## a-Si2N2O, one Ar atom, at one cell's lowest site, centred 2.42 Å from the nearest atom of the undisturbed glass, closest contact Ar to O 2.61 Å, at rest
r²SCAN+rVV10 results
remark: a learned potential made the glass
argon partial charge from Bader analysis: -0.01 e
largest single-atom displacement of the glass network: 0.21 Å
glass deformation energy E_def: 0.25 eV

## a-SiO2, one Ar atom, at one cell's lowest site, centred 3.38 Å from the nearest atom of the undisturbed glass, closest contact Ar to O 3.40 Å, at rest
r²SCAN+rVV10 results
remark: a learned potential made the glass
argon partial charge from Bader analysis: 0.00 e
largest single-atom displacement of the glass network: 0.03 Å
glass deformation energy E_def: 0.00 eV

## TiN [Fm-3m, #225], V_N–Ar complex, Ar next to 6 Ti and 12 N
DFT (r2SCAN) results
net Bader charge of argon: -0.23 e
V_Bader(Ar): 14.0 Å3